Relaxed structures from a DFT study of OH adsorbed on Si(111), with one F on each top Si atom

They can include metastable forms and reference structures, such as a clean host or a free molecule. Learned potentials proposed many of the starting structures, and made any amorphous part.

A slab (F9H10OSi54, net moment 1 μB), relaxed in r2SCAN+rVV10 with the first 27 atoms held:
74
Lattice="11.531 0 0 -5.7655 9.9862 0 0 0 27" pbc="T T F"
H 1.922 1.11 5
H 5.766 1.11 5
H 9.609 1.11 5
H 0 4.438 5
H 3.844 4.438 5
H 7.687 4.438 5
H -1.922 7.767 5
H 1.922 7.767 5
H 5.766 7.767 5
Si 1.922 1.11 6.495
Si 5.766 1.11 6.495
Si 9.609 1.11 6.495
Si 0 4.438 6.495
Si 3.844 4.438 6.495
Si 7.687 4.438 6.495
Si -1.922 7.767 6.495
Si 1.922 7.767 6.495
Si 5.766 7.767 6.495
Si 0 0 7.28
Si 3.844 0 7.28
Si 7.687 0 7.28
Si -1.922 3.329 7.28
Si 1.922 3.329 7.28
Si 5.766 3.329 7.28
Si -3.844 6.657 7.28
Si 0 6.657 7.28
Si 3.844 6.657 7.28
Si 0.002 0.014 9.637
Si 7.682 0.004 9.629
Si 1.921 3.325 9.624
Si 5.767 3.322 9.63
Si 9.608 3.327 9.639
Si -3.83 6.651 9.637
Si -0.002 6.657 9.624
Si 3.855 6.663 9.604
Si -1.925 9.983 9.63
Si 0.001 2.236 10.449
Si 3.841 2.216 10.415
Si 7.688 2.218 10.437
Si -1.906 5.538 10.448
Si 5.762 5.546 10.392
Si 1.931 5.552 10.366
Si -3.847 8.873 10.419
Si -0.002 8.874 10.416
Si 3.842 8.873 10.39
Si 1.921 5.545 12.685
Si 5.713 5.535 12.734
Si 3.808 8.835 12.731
Si -0.001 2.211 12.816
Si 3.834 2.201 12.771
Si 7.696 2.223 12.801
Si -1.926 5.551 12.815
Si -3.87 8.86 12.777
Si -0.016 8.875 12.773
Si 9.602 1.046 13.527
Si 1.917 1.09 13.543
Si 5.765 1.108 13.533
Si 3.788 4.423 13.505
Si 7.633 4.461 13.527
Si 1.886 7.722 13.507
Si 5.728 7.744 13.511
Si -1.939 7.773 13.544
Si -0.43 4.19 14.033
O 0.752 4.887 14.943
F 9.598 0.91 15.124
F 1.937 1.1 15.149
F 5.749 1.1 15.137
F 3.802 4.455 15.108
F 7.519 4.524 15.124
F 1.926 7.719 15.109
F 5.721 7.739 15.114
F -1.923 7.784 15.149
F -1.412 3.613 15.18
H 0.72 4.792 15.903

A slab (F9H10OSi54, net moment 1 μB), relaxed in r2SCAN+rVV10 with the first 27 atoms held:
74
Lattice="11.531 0 0 -5.7655 9.9862 0 0 0 27" pbc="T T F"
H 1.922 1.11 5
H 5.766 1.11 5
H 9.609 1.11 5
H 0 4.438 5
H 3.844 4.438 5
H 7.687 4.438 5
H -1.922 7.767 5
H 1.922 7.767 5
H 5.766 7.767 5
Si 1.922 1.11 6.495
Si 5.766 1.11 6.495
Si 9.609 1.11 6.495
Si 0 4.438 6.495
Si 3.844 4.438 6.495
Si 7.687 4.438 6.495
Si -1.922 7.767 6.495
Si 1.922 7.767 6.495
Si 5.766 7.767 6.495
Si 0 0 7.28
Si 3.844 0 7.28
Si 7.687 0 7.28
Si -1.922 3.329 7.28
Si 1.922 3.329 7.28
Si 5.766 3.329 7.28
Si -3.844 6.657 7.28
Si 0 6.657 7.28
Si 3.844 6.657 7.28
Si 3.837 0.004 9.629
Si 7.687 0.018 9.64
Si 1.923 3.319 9.63
Si 5.764 3.324 9.641
Si 9.603 3.32 9.627
Si 3.857 6.649 9.638
Si 0.013 6.661 9.6
Si 7.685 6.659 9.622
Si 5.761 9.982 9.629
Si -0.005 2.215 10.414
Si 3.843 2.217 10.442
Si 1.918 5.543 10.392
Si 5.785 5.536 10.444
Si -1.911 5.55 10.354
Si -3.848 8.875 10.417
Si -0.003 8.87 10.382
Si 3.838 8.873 10.417
Si 7.683 2.237 10.473
Si 1.862 5.537 12.734
Si -1.905 5.558 12.662
Si -0.039 8.836 12.717
Si -0.015 2.199 12.77
Si 3.85 2.222 12.809
Si 5.76 5.556 12.807
Si -3.866 8.877 12.775
Si 3.811 8.861 12.773
Si 7.678 2.205 12.852
Si 5.744 1.032 13.549
Si 1.916 1.11 13.535
Si -0.06 4.421 13.503
Si 3.787 4.468 13.509
Si -1.958 7.727 13.501
Si 1.877 7.746 13.507
Si 5.74 7.774 13.54
Si 9.607 1.085 13.556
Si 7.187 4.164 14.07
F 8.316 4.913 14.942
F 5.694 0.789 15.131
F 1.9 1.105 15.139
F -0.061 4.454 15.104
F 3.695 4.565 15.118
F -1.919 7.71 15.101
F 1.872 7.743 15.111
F 5.745 7.766 15.147
F 9.65 1.069 15.159
O 6.229 3.473 15.204
H 5.788 3.988 15.886

A slab (F9H10OSi54, net moment 1 μB), relaxed in r2SCAN+rVV10 with the first 27 atoms held:
74
Lattice="11.531 0 0 -5.7655 9.9862 0 0 0 27" pbc="T T F"
H 1.922 1.11 5
H 5.766 1.11 5
H 9.609 1.11 5
H 0 4.438 5
H 3.844 4.438 5
H 7.687 4.438 5
H -1.922 7.767 5
H 1.922 7.767 5
H 5.766 7.767 5
Si 1.922 1.11 6.495
Si 5.766 1.11 6.495
Si 9.609 1.11 6.495
Si 0 4.438 6.495
Si 3.844 4.438 6.495
Si 7.687 4.438 6.495
Si -1.922 7.767 6.495
Si 1.922 7.767 6.495
Si 5.766 7.767 6.495
Si 0 0 7.28
Si 3.844 0 7.28
Si 7.687 0 7.28
Si -1.922 3.329 7.28
Si 1.922 3.329 7.28
Si 5.766 3.329 7.28
Si -3.844 6.657 7.28
Si 0 6.657 7.28
Si 3.844 6.657 7.28
Si 7.688 0.003 9.638
Si 1.922 3.317 9.604
Si 5.773 3.332 9.63
Si 9.602 3.332 9.629
Si -3.844 6.662 9.63
Si -0.002 6.661 9.624
Si 3.846 6.661 9.624
Si -1.909 9.978 9.638
Si 5.754 9.978 9.638
Si 0.002 2.224 10.39
Si 3.844 2.224 10.391
Si 7.688 2.22 10.437
Si 1.922 5.54 10.366
Si -1.922 5.552 10.415
Si 5.766 5.552 10.416
Si -3.843 8.882 10.419
Si 3.828 8.869 10.449
Si 0.018 8.868 10.45
Si 0.019 2.272 12.73
Si 3.829 2.273 12.732
Si 1.922 5.549 12.685
Si 7.688 2.211 12.802
Si -1.932 5.565 12.771
Si 5.775 5.567 12.773
Si -3.842 8.908 12.777
Si -0.006 8.879 12.817
Si 3.853 8.884 12.814
Si 5.717 1.147 13.526
Si 1.924 1.155 13.511
Si 9.661 1.15 13.526
Si 7.687 4.44 13.534
Si 0.017 4.493 13.506
Si 3.827 4.495 13.507
Si -1.936 7.779 13.545
Si 5.782 7.783 13.545
Si 1.925 8.264 14.029
O 1.923 6.895 14.944
F 1.924 1.164 15.114
F 5.602 1.215 15.123
F 9.778 1.22 15.123
F 0.037 4.46 15.108
F 3.805 4.464 15.11
F 7.689 4.46 15.138
F -1.94 7.761 15.15
F 5.784 7.766 15.15
F 1.929 9.407 15.172
H 1.958 6.977 15.905
